DFT results

Formula, Symmetry, Theory, Reflectance at 450 nm [%], Reflectance at 550 nm [%], Reflectance at 633 nm [%], Reflectance at 650 nm [%]
Ni2PdCu9, P4/mmm, r2SCAN meta-GGA, 60, 62, 64, 64
tetragonal BaLaIn, "P4/nmm, #129", r2SCAN meta-GGA, 56, 52, 50, 50
tetragonal Ag9Zn2Ga, "P4/mmm, #123", r2SCAN meta-GGA, 81, 84, 86, 87
triclinic Y3Al2Ge4, "P-1, #2", r2SCAN meta-GGA, 53, 56, 56, 56
hexagonal Zr6ZnSn2, "P-62m, #189", r2SCAN meta-GGA, 41, 48, 55, 55
rhombohedral Mg6Cu7, "R-3m, #166", r2SCAN meta-GGA, 71, 80, 80, 80
tetragonal Sr2RhIr3Ge4, "P-4m2, #115", r2SCAN meta-GGA, 53, 51, 59, 60
tetragonal Sc5RhIn4, "P4/mmm, #123", r2SCAN meta-GGA, 47, 47, 48, 48
tetragonal CaMg2Ga, "P4/nmm, #129", r2SCAN meta-GGA, 76, 73, 70, 70
TaPt9Al2, P4/mmm, r2SCAN meta-GGA, 61, 61, 58, 58
monoclinic Y2RuSn2, "C2/m, #12", r2SCAN meta-GGA, 41, 46, 51, 50
tetragonal CaRhSi3, "I4mm, #107", r2SCAN meta-GGA, 51, 53, 63, 63
orthorhombic Ca2Au3Sb, "Pmm2, #25", r2SCAN meta-GGA, 43, 38, 50, 51
cubic Sc4Fe7Ge6, "Im-3m, #229", r2SCAN meta-GGA, 44, 50, 53, 54
monoclinic Mo2Cr3C2, "C2/m, #12", r2SCAN meta-GGA, 57, 59, 60, 60
cubic MnGaCr4S8, "F-43m, #216", r2SCAN meta-GGA, 33, 29, 27, 27
cubic TaMnRu2, "Fm-3m, #225", r2SCAN meta-GGA, 57, 55, 54, 54
tetragonal WAl, "P4/nmm, #129", r2SCAN meta-GGA, 48, 42, 42, 42
rhombohedral SrCa2Pd3Pt6, "R-3m, #166", r2SCAN meta-GGA, 56, 65, 64, 64
hexagonal Ca3Al4Si2, "P-62m, #189", r2SCAN meta-GGA, 59, 56, 57, 57
tetragonal ErTi2Ga4, "I4/mmm, #139", r2SCAN meta-GGA, 48, 49, 52, 52
EuSi2, P6/mmm, r2SCAN meta-GGA, 45, 66, 71, 72
SrMg3Zn2, P6/mmm, r2SCAN meta-GGA, 72, 73, 79, 80
Ti2Be17, P63/mmc, r2SCAN meta-GGA, 49, 49, 54, 54
cubic Rh2TiIn, "Fm-3m, #225", r2SCAN meta-GGA, 54, 42, 48, 49
orthorhombic Zr3Ru4Al, "Pmmm, #47", r2SCAN meta-GGA, 50, 48, 48, 48
CaRhPdGe2, I-4m2, r2SCAN meta-GGA, 37, 49, 53, 55
cubic La3Ni4Al4, "I-43m, #217", r2SCAN meta-GGA, 51, 53, 55, 55
Ca2Pt6AsP, Pmmn, r2SCAN meta-GGA, 53, 51, 52, 53
monoclinic CoTeSe2, "P21/m, #11", r2SCAN+rVV10, 46, 47, 48, 47
orthorhombic Pd3Zn5, "Fmmm, #69", r2SCAN meta-GGA, 45, 60, 70, 72
orthorhombic yttrium tritelluride (YTe3), "Cmcm, #63", r2SCAN+rVV10, 33, 42, 64, 65